First-principles data

r2SCAN+D3(BJ) run on Mg₄Bi₂AsPO₁₂ (No. 38) (remark: doubtful: it includes the strain energy of another functional's geometry) finished: E_mix (ref. Mg₂BiPO₆ and Mg₂BiAsO₆, both Cmcm) = 3.129 meV per atom